First-principles data

At the PBEsol level, polar orthorhombic (Pca21) ZrO2 with Mg on 3.12% of the cation sites and Nb on 6.25% of the cation sites (stress-free, one quasi-random Zr29Nb2MgO64 cell, uniform polarization reversal through the tetragonal structure) (remark: not checked against measurements) shows a ferroelectric switching barrier of 35.6 meV per formula unit, an energy difference between the reversed and initial states at fixed dopant positions of -0.4 meV per formula unit and a c-axis spontaneous polarization, half the polarization change on switching of 54.3 μC/cm2.
According to r2SCAN, charge-compensated Al/Gd co-doped polar orthorhombic HfO2 (Pca2_1) with Al on 6.25% and Gd on 6.25% of cation sites and vacancies on 3.12% of O sites (zero stress, one Hf28Al2Gd2O62 SQS supercell, coherent switching, oxygen moving across the cation planes, Pbcm pathway) (remark: not checked against measurements; the polar phase is strongly distorted) has a ferroelectric switching barrier of 175.5 meV per formula unit, an energy difference between the reversed and initial states at fixed dopant positions of 24.2 meV per formula unit and a c-axis spontaneous polarization, half the polarization change on switching of 85.2 μC/cm2.
According to r2SCAN, calcium- and tin-codoped wurtzite GaN, with 4.17% and 4.17% of cation sites occupied, respectively (unstressed, one Ga44Ca2Sn2N48 SQS, uniform polarity inversion across the flat-layer hexagonal state) (remark: not checked against measurements) has a ferroelectric switching barrier of 447.8 meV per formula unit, an energy difference between the reversed and initial states at fixed dopant positions of 1.9 meV per formula unit and a c-axis spontaneous polarization, half the polarization change on switching of 129.8 μC/cm2.
At the PBEsol level, Pca2₁ ZrO2 with 6.25% Ga on cation sites, compensated by vacancies on 1.56% of O sites (biaxially strained (-3%) (001) film, single Zr30Ga2O63 SQS, coherent polarization reversal by exchange of the polar and nonpolar spacer layers) (remark: not checked against measurements) shows a ferroelectric switching barrier of 39.7 meV per formula unit, an energy difference between the reversed and initial states at fixed dopant positions of 32.4 meV per formula unit and a c-axis spontaneous polarization, half the polarization change on switching of 53.2 μC/cm2.
According to r2SCAN, zinc- and tin-codoped wurtzite AlN, with 12.5% and 12.5% of cation sites occupied, respectively (unstressed, one Al36Zn6Sn6N48 SQS, +P to −P along the lowest unconstrained path located, 48 f.u. switched) (remark: not checked against measurements) has a ferroelectric switching barrier of 83.9 meV per formula unit.
According to r2SCAN, polar orthorhombic (Pca21) HfO2 with Ce on 12.5% of the cation sites ((111) film at -2% biaxial strain, one quasi-random Hf28Ce4O64 cell, lowest unconstrained path found for polarization reversal in 32 formula units) (remark: not checked against measurements; the saddle is unconfirmed) has a ferroelectric switching barrier of 29.1 meV per formula unit.
At the r2SCAN level, calcium- and hafnium-codoped wurtzite GaN, with 16.7% and 16.7% of cation sites occupied, respectively (film orientation (0001), +2% biaxial strain, single quasi-random Ga32Ca8Hf8N48 supercell, lowest unconstrained path located for switching 48 formula units) (remark: not checked against measurements) shows a ferroelectric switching barrier of 58.7 meV per formula unit.
According to HSE06 on r²SCAN+rVV10 geometries, Pca2₁ Hf0.5Zr0.5O2 with 3.12% Be on cation sites, compensated by vacancies on 1.56% of O sites ((001) epitaxial film, biaxial strain of -2%, alloy modelled by one Zr16Hf15BeO63 SQS, spatially uniform switching via a tetragonal structure) (remark: not checked against measurements) has a ferroelectric switching barrier of 40.7 meV per formula unit.
At the PBEsol level, polar Pca2₁ ZrO2 with cation-site fractions of 6.25% Ca and 6.25% Mo (zero stress, one Zr28Ca2Mo2O64 SQS supercell, coherent switching, oxygen moving across the cation planes, Pbcm pathway) (remark: not checked against measurements) shows a ferroelectric switching barrier of 117.7 meV per formula unit, an energy difference between the reversed and initial states at fixed dopant positions of 1.8 meV per formula unit and a c-axis spontaneous polarization, half the polarization change on switching of 67.4 μC/cm2.
At the r²SCAN+rVV10 level, wurtzite ZnO with Cd on 25% of the cation sites ((0001) film at -3% biaxial strain, one quasi-random Zn36Cd12O48 cell, lowest unconstrained path found for polarization reversal in 48 formula units) (remark: not checked against measurements) shows a ferroelectric switching barrier of 72.0 meV per formula unit.
According to r²SCAN+rVV10, polar orthorhombic (Pca21) HfO2 with N on 3.12% of the anion sites and compensating vacancies on 1.56% of the O sites ((111) film at 0% biaxial strain, Hf32O61N2 cell, uniform polarization reversal through the tetragonal structure) (remark: not checked against measurements) has a ferroelectric switching barrier of 70.9 meV per formula unit, an energy difference between the reversed and initial states at fixed dopant positions of 15.0 meV per formula unit, a c-axis spontaneous polarization, half the polarization change on switching of 50.0 μC/cm2 and a spontaneous polarisation normal to the film surface, Ps,⊥ of 29.1 μC/cm2.
At the r2SCAN level, polar Pca21 ZrO2 containing 6.25 Al atoms per 100 cation sites and 1.56 compensating vacancies per 100 O sites (dopants successively filling adjacent cation sheets normal to [001]) (shift-across path via Pbcm (O crosses the cation planes), homogeneous reversal, Zr30Al2O63 cell, zero stress) (remark: not checked against measurements) shows a ferroelectric switching barrier of 116.6 meV per formula unit, an energy difference between the reversed and initial states at fixed dopant positions of -0.1 meV per formula unit and a c-axis spontaneous polarization, half the polarization change on switching of 71.5 μC/cm2.
At the r²SCAN+rVV10 level, polar orthorhombic (Pca21) HfO2 with Gd on 12.5% of the cation sites and compensating vacancies on 3.12% of the O sites ((111) film at -2% biaxial strain, one quasi-random Hf28Gd4O62 cell, uniform polarization reversal with the polar and spacer layers swapping roles) (remark: not checked against measurements; includes an atom's hop to another site) shows a ferroelectric switching barrier of 62.8 meV per formula unit, an energy difference between the reversed and initial states at fixed dopant positions of 51.3 meV per formula unit, a c-axis spontaneous polarization, half the polarization change on switching of 46.2 μC/cm2 and a spontaneous polarisation normal to the film surface, Ps,⊥ of 27.5 μC/cm2.
At the PBEsol level, Pca2₁ HfO2 with 6.25% Gd on cation sites, compensated by vacancies on 1.56% of O sites ((111) epitaxial film, biaxial strain of +1%, alloy modelled by one Hf30Gd2O63 SQS, spatially uniform switching via a tetragonal structure) (remark: not checked against measurements) shows a ferroelectric switching barrier of 61.1 meV per formula unit, an energy difference between the reversed and initial states at fixed dopant positions of 18.5 meV per formula unit and a c-axis spontaneous polarization, half the polarization change on switching of 47.2 μC/cm2.
At the HSE06 on r²SCAN+rVV10 geometries level, polar Pca2₁ HfO2 with cation-site fractions of 3.12% Y and 3.12% V (stress-free, one SQS (Hf30YVO64), homogeneous switching, polar layers become spacers and spacers become polar) (remark: not checked against measurements; may be too low, as this method's own top may lie elsewhere; another path to the same state is lower) shows a ferroelectric switching barrier of 30.6 meV per formula unit.
According to LDA, Pca2₁ HfO2 with 6.25% Li on cation sites, compensated by vacancies on 4.69% of O sites (unstressed, one Hf30Li2O61 SQS, +P to −P along the lowest unconstrained path located, 32 f.u. switched) (remark: not checked against measurements) has a ferroelectric switching barrier of 13.6 meV per formula unit.